Calculated properties

PBEsol run on CsK2TbCl6 (R3) finished: formation energy from the elements = -2.2 eV/atom
r2SCAN run on Mg2CdIn (I4/mmm) finished: formation energy from the elements = -0.1 eV/atom
r²SCAN+rVV10 run on Heusler Ru₂NbGa finished: formation energy from the elements = -0.6 eV/atom
r2SCAN run on BaPdH₂ (P4₂/mmc, No. 131) finished: formation energy from the elements = -0.5 eV/atom
r2SCAN run on Na₅Li₄Ta₃S₁₂ (P2/c, No. 13) finished: formation energy from the elements = -1.4 eV/atom
r²SCAN+rVV10 run on Nb₃SbTe₃ (P6₃/m, No. 176) finished: formation energy from the elements = -0.5 eV/atom
r²SCAN+rVV10 run on CaMnSn (P4/nmm) finished: formation energy from the elements = -0.6 eV/atom
r2SCAN run on SnWO₄ (Pmmn, No. 59) finished: formation energy from the elements = -2.0 eV/atom [measured: SnWO4 (phase not stated): formation enthalpy -1163 kJ/mol (298 K)]